Simulation summary

1. AlGeLaY (Amm2, no. 38): r²SCAN cell volume per atom 26.0 Å^3/atom
2. CuLaSi₃Sr (Fmmm, no. 69): r²SCAN cell volume per atom 22.0 Å^3/atom
3. Au₃Ba₂Ge₄Pt (P4̄m2, no. 115): r²SCAN Ge 4s orbital occupancy per atom 1.7, occupied Ge 4s band centre relative to E_F -8.46 eV, Ge 4p orbital occupancy per atom 3.1, occupied Ge 4p band centre relative to E_F -3.17 eV
4. AuCl₂Fr₃ (Immm, no. 71): r2SCAN+rVV10 energy separation between the two highest valence bands 1.23 eV